Simulation summary

Calculations on an O atom (bonded to 2 Ga and 2 Zn; to 1 Ga and 2 Zn without the defect; 2.94 Å from the defect) at an O vacancy holding two H (charge 0; as two H on metals; the missing O was bonded to 2 In and 1 Ga; nearest metals Ga at 1.7 Å, In at 2.0 Å, In at 2.4 Å, Ga at 3.3 Å and Zn at 3.8 Å) in low-density amorphous structure of InGaZnO4 at 4.75 grams per cubic centimetre with LAK on r2SCAN geometries (remark: such values missed their lab check; a learned potential made the glass; the sign means little, as η is near 1) yield a quadrupole coupling C_Q of ¹⁷O of -2.83 MHz.